Calculated properties

At the the study of adsorption in HSE06 (starting from r2SCAN's structures) level, the (110) face of Hg2GeSiP4 [I-4] shows a CO adsorption energy (HSE06) of -0.06 eV. At the the study of adsorption in HSE06 (starting from r2SCAN+rVV10's structures) level, the (010) face of CdAlSbS [Pca2_1] (slab: large) shows a CO adsorption energy (HSE06) of -0.12 eV. At the the study of adsorption in HSE06 (starting from r2SCAN's structures) level, the (11-20) face of hexagonal ZnSe shows a CO adsorption energy (HSE06) of -0.19 eV. According to the study of adsorption in HSE06 (starting from r2SCAN's structures), the (10-11) face of AlB2-type HfB2 has a CO adsorption energy (HSE06) of -1.473 eV.